Calculated properties

Ce₂PuS₆Tl₃ [C2/m, #12] by hybrid DFT (HSE06) → calculated minimum vertical gap between the valence and conduction bands 2.71 eV
F₃V [P2₁/c, #14] by hybrid DFT (HSE06) → calculated minimum vertical gap between the valence and conduction bands 2.88 eV
LaY2PdPt2Sn3 [Amm2] by DFT (r2SCAN) → R(450 nm) 48 %, R(550 nm) 47 %, R(633 nm) 56 %, R(650 nm) 57 %
Pu₂Rb₃S₆Sc [C2/m, #12] by r2SCAN+rVV10 → maximum integrated spin magnetization within an atomic sphere 4.72 μB